Computed values

- Ti substituting for Si at the metastable form of the coincidence interface of C54 TiSi2(001) with N-terminated TiN(111), most stable site, one antisite atom per 1.38 nm², matched at 7:19 surface cells, rotated by 4.2°, TiN strained by -3.1% and -3.6%, with a the shortest axis and c the longest: DFT-r2SCAN (remark: an idealized interface, with no sites tried inside the TiN; the clean interface may be only metastable) shortest Ti-N bond length at the antisite atom 1.97 Å, shortest Ti-Si bond length at the antisite atom 2.69 Å, Bader charge of the Ti antisite 1.58 e, Ti antisite Hirshfeld magnetic moment 0.00 μB, volume of the Voronoi cell centered on the antisite Ti atom 12.7 Å^3